Computed values

Task: estimate the r²SCAN result for Sn on Se's site in MgZn3Se4 in P-43m (an ordered alloy) (remark: the spin is unsure; this charge state isn't settled).
Answer: Sn local moment for q = +3 (PAW sphere) 0.28 μB, Sn local moment for q = +1 (PAW sphere) 0.27 μB and Sn local moment for q = -1 (PAW sphere) 0.29 μB